Calculated properties

| compound | case | method | remark | change in zero-point energy from the adsorbed initial state to the transition state [eV] | zero-point energy correction to the transition-state energy relative to the separated reactants [eV] | ZPE correction to the reaction energy from separated reactants to separated products [eV] |
|---|---|---|---|---|---|---|
| α-cristobalite SiO2(101) with 4.9 single silanols per nm² | reaction Ga-O-H* + SiH(NMe2)3 → Ga-O-SiH(NMe2)2* + HNMe2 (next cycle's ligand exchange; following O-H* + GaMe3 → O-GaMe2* + CH4 and then O-GaMe2* + H2O → O-GaMe(OH)* + CH4 and then O-GaMe(OH)* + H2O → O-Ga(OH)2* + CH4; the grafted Ga is bonded to one O and one OH of the surface), 1.63 nm² cell | r²SCAN+rVV10 | the starting surface has a lower form | 0.04 | 0.08 | 0.01 |